{"formula": "fluorinated monoclinic ZrO2(-111), with 18.0 F per nm²", "case": "surface Zr atom (bonded to 3 F and 4 O; 2.7 Å below the surface's top heavy atom; one of 3 alike)", "xc": "r²SCAN ΔSCF on r²SCAN+rVV10 geometries", "remark": "its lab check passed, but had no case like this; the surface is metastable, as it has a lower form; less sure for a transition metal in a compound", "zirconium 3d5/2 core-electron binding energy shift (ΔCEBE) from the same level in the substrate [eV]": 0.74, "initial-state part of BE(Zr 3d5/2) − BE(substrate Zr 3d5/2) [eV]": 0.54, "final-state component of the Zr 3d5/2 CLS (referenced to the substrate line) [eV]": 0.20}
{"formula": "dried non-crystalline SiO2 with strained, surface-exposed Si and free OH at an areal density of 1.4 nm⁻²", "case": "Zr atom (in C9H24N3Zr; bonded to 3 N, and to 3 O of the surface) of reacted Zr(NEtMe)4 (split into C9H24N3Zr (on O and Si) and C3H8N (on Si)), coverage 0.69 per nm²", "xc": "HSE06 ΔSCF on r²SCAN+rVV10 geometries", "remark": "not checked against measurements; one small patch, and a learned potential made the glass; the surface is metastable, as it has a lower form; other products may be lower; less sure for a transition metal in a compound", "core-level Zr 3d5/2 binding-energy shift (relative to Zr bonded to 4 N in gaseous Zr(NEtMe)4) [eV]": 1.05}